First-principles data

LDA run on hexagonal boron monoarsenide (No. 194), +3% biaxial strain parallel to (0001) finished: energy relative to the unstrained cell = 42.58 meV/atom, mean in-plane stress, positive in tension = 12.24 GPa
PET-OMat-S (machine-learned potential) run on B2 MgAu, +3% (111) biaxial strain, out-of-plane dimension fixed finished: energy relative to the unstrained cell = 17.93 meV/atom, mean in-plane stress, positive in tension = 4.896 GPa
MACE-MPA-0 (machine-learned potential) run on InGa2N3 (P3m1), -2.4% uniaxial strain along [1-100] finished: energy relative to the unstrained cell = 4.672 meV/atom, uniaxial stress, positive in tension = -4.755 GPa
PBE run on wurtzite magnesia (No. 186), uniaxial [0001] strain of +0.8% finished: energy relative to the unstrained cell = 0.158 meV/atom, uniaxial stress, positive in tension = 0.471 GPa
LDA run on trigonal Hf2 S3 Se5 Zr2 (No. 156), +3% biaxial strain parallel to (0001) finished: energy relative to the unstrained cell = 18.95 meV/atom, mean in-plane stress, positive in tension = 4.223 GPa
PBEsol run on Sb2GeO5 (Cmc21), +0.75% shear strain between [100] and [001] finished: energy relative to the unstrained cell = 0.026 meV/atom, shear stress = 0.099 GPa
PBE run on rhombohedral Cs1 H6 K1 O6 Sn1 (No. 146), +3% (0001) biaxial strain, out-of-plane dimension fixed finished: energy relative to the unstrained cell = 2.179 meV/atom, mean in-plane stress, positive in tension = 1.278 GPa
PET-MAD-S 1.6 (machine-learned potential) run on rhombohedral Bi2 Sn1 Zn1 (No. 160), strained +3% in shear between [11-20] and [0001] finished: energy relative to the unstrained cell = 1.232 meV/atom, shear stress = 0.392 GPa